Computed values

compound & system & functional & remark & result \\
\hline
fully H-covered Si(111) surface (one terminal H per first-layer Si) & those unreacted Si-H bonds that were held in place (4 per cell) around the step Si-H* + Hf(NEtMe)4 → Si-Hf(NEtMe)3* + HNEtMe, lateral cell size 1.2 nm² & finite-field PBEsol & not checked against measurements; the product may have lower forms; each bond is taken as a local mode & summed infrared intensity of their stretches (after the step, field normal to the surface) 52 km/mol \\
hydroxylated m-HfO$_2$(-111) (2.3 terminal OH and 2.3 μ-OH per nm²) & those unreacted O-H bonds that were held in place (4 per cell) around the step OH* + aniline → NHPh* + H2O, lateral cell size 1.3 nm² & finite-field PBEsol & not checked against measurements; each bond is taken as a local mode & summed infrared intensity of their stretches (before the step, field normal to the surface) 104 km/mol \\
a-SiO$_2$ (4.1 OH/nm²) & those unreacted O-H bonds that were held in place (5 per cell) around the step O-H* + SiMe3(OEt) → O-SiMe3* + EtOH, lateral cell size 1.5 nm² & finite-field PBEsol & not checked against measurements; one small patch, and a learned potential made the glass; the product may have lower forms; each bond is taken as a local mode & summed infrared intensity of their stretches (after the step, field normal to the surface) 98 km/mol \\